Calculated properties

* junction between Ga₀.₈₇₅In₀.₁₂₅As and In₀.₃₇₅Al₀.₁₈₇₅Ga₀.₄₃₇₅As, coherently strained to (001)-oriented In₀.₁₂₅Al₀.₈₇₅As: HSE06+SOC conduction band offset of the second layer with respect to the first layer 0.0529 eV, valence band offset of the first layer with respect to the second layer 0.0320 eV, theoretical band gap of the first layer 1.02 eV, theoretical band gap of the second layer 1.11 eV
* Cu(100)/TiAlN₂(001) [rock salt (100)] interface: r2SCAN+rVV10 work of separation (WoS) 2.17 J m⁻², minimum atom–atom distance between film and substrate 2.15 angstrom, Φ(film) − Φ(substrate) 2.89 eV
* NbSi₂ on GaP(001): r2SCAN with HSE06 band edges (remark: this method failed a lab check: a barrier's change between two contacts on one III–V crystal; this method failed a lab check: a barrier's change between two nitrides or other such compounds on Si or Ge) n-type SBH 1.15 eV, p-type SBH 1.09 eV
* Pm-3m BaZrO3(100) on I-42m Cu2CdSiTe4(001): r2SCAN+rVV10 work of separation (WoS) 0.823 J m⁻², minimum atom–atom distance between film and substrate 1.91 angstrom, interface dipole -0.452 eV